Computed values

[PBEsol] BeZnS2 (space group Pmn2_1): Hill shear modulus = 47.00 GPa, isotropic Young's modulus in the Voigt–Reuss–Hill (VRH) scheme = 119.4 GPa, νH = 0.270, isotropic aggregate VP = 6.554 km s⁻¹, polycrystalline transverse sound velocity = 3.678 km s⁻¹, Debye temperature (elastic) = 478.2 K
[PET-MAD-S 1.6 (machine-learned potential)] NaZn2AlSeS3 (space group Cm): mean atomic volume = 21.9 Å^3/atom
[PBEsol] NbWMo14 (space group P4/mmm), neutral interstitial H, 32-atom cell: N(E) within ~0.4 eV of EF = 0.610 states/eV per atom
[PET-OMAD-S (machine-learned potential)] InGa7P5As3 (space group Cm), neutral missing P atom (site 5 of 5), 32-atom cell, from the pure elements: E_form = 2.92 eV